First-principles data

Al1 Sc3 (space group No. 194), point defect Y_Sc, 8.33% Y / LDA / average DOS within approximately ±0.4 eV of the Fermi level: 1.351 states/eV per atom
Hf3 S1 Se5 (space group No. 157) / r2SCAN+D3(BJ) / formation energy per atom: -1.62 eV per atom
Pb1 Si2 Sn1 (space group No. 156) / PET-OMAD-S (machine-learned potential) / compression modulus: 52 GPa
(112̄0) Cu1 In1 Ni1 surface (space group No. 156), 6.3 Å film / PBE / average DOS within approximately ±0.2 eV of the Fermi level: 0.520 states/eV per atom
(0 1 0) As4 Hf1 Mo1 surface (space group No. 8), 8.4 Å film / r²SCAN / work function Φ: 4.52 eV
(1 0 0) S1 Se1 Sn2 surface (space group No. 31), 8.2 Å film / vdW-DF / VBM depth below vacuum: 5.14 eV
TiSi2O6 (space group C2), Ag substituting for Ti, 1 in 4 / PBE / energy of substitution: 12.91 eV
CsRb2Sn3I9 (space group P-3m1) / PBE / mean atomic volume: 49.2 Å3/atom
O4 Pb1 Sn3 (space group No. 38) / SevenNet-0+D3(BJ) (machine-learned potential) / mean atomic volume: 18.0 Å3/atom
BaSb2O6 (space group P-31m), (11-20) surface, 10.8 Å film / r²SCAN / CBM depth below vacuum: 4.36 eV
(1 0 0) Al2 Ni1 Pt1 surface (space group No. 139), 8.3 Å film / LDA / work function Φ: 4.80 eV
(1 1 0) Co1 Cr1 Fe1 Zn1 surface (space group No. 216), 6.1 Å film / LDA / work function Φ: 4.42 eV
Fe1 Ni3, (111)-oriented film, about 8 Å thick, with Co for the outermost Ni / r²SCAN (remark: doubtful) / spin polarization around the Fermi energy: -64.85 %
Hf1 N8 Zr7 (space group No. 12) / r2SCAN+D3(BJ)-ATM / average DOS within approximately ±0.4 eV of the Fermi level: 0.336 states/eV per atom
zinc-blende tantalum carbide / LDA / unit-cell parameter a: 4.772 Å / mass density: 11.79 g/cm^3 / average distance from each atom to its closest neighbor: 2.066 Å / smallest interatomic separation: 2.066 Å [measured: TaC (rock salt, Fm-3m): density = 14800 kg/m³]
Fe1 Rh1 Si1 (space group No. 189) / PBEsol / mean atomic volume: 12.9 Å3/atom
L12 FePd₃ (space group No. 221) / PBEsol / average DOS within approximately ±0.2 eV of the Fermi level: 0.901 states/eV per atom / average Fermi velocity: 3.002 10⁵ m/s / spin polarization around the Fermi energy: -45.74 % / largest local spin magnetic moment μ_spin: 3.209 μB [measured: ordered moment = 3.1 μB (Cu3Au type, for Fe, atomically ordered, neutron diffraction)]
S7 Se1 W4 (space group No. 156), point defect Cl_S (site 2 of 7), 3.57% Cl / PBE+D3(BJ) / unit-cell parameter a: 3.167 Å / lattice constant c: 24.47 Å / average nearest-neighbor distance at the 3-coordinate dopant site: 2.525 Å / relative variation of the volume per atom: 0.003 %
Al2 Ir1 Rh1 Ru2 Ti2 (space group No. 107), point defect Co_Ir, 1 in 4 / PBEsol (remark: doubtful) / average DOS within approximately ±0.4 eV of the Fermi level: 0.293 states/eV per atom
(1 1 0) C2 Hf1 Ta1 surface (space group No. 123), 4.5 Å film / PBEsol / surface energy per unit area: 2.06 J/m²
Ge1 N2 O1 Si1 (space group No. 8), point defect Si_Ge⁰, 30-atom cell / r²SCAN / theoretical largest Eg near the Fermi energy: 4.281 eV / theoretical electronic gap between occupied and empty levels: 4.281 eV
C2 Ge1 Si3 (space group No. 119), point defect P_Ge, 1 in 5 / PBEsol+D3(BJ) / average DOS within approximately ±0.4 eV of the Fermi level: 0.137 states/eV per atom
Ge1 Pt1 Si1 Ti1 (space group No. 31) / PET-OMAD-S (machine-learned potential) (remark: without LO-TO splitting) / top zone-centre optical mode: 375 1/cm
(112̄0) Co2 Ni1 Si4 Ti2 surface (space group No. 156), 5.6 Å film / SevenNet-l3i5 (machine-learned potential) / surface energy per unit area: 1.66 J/m²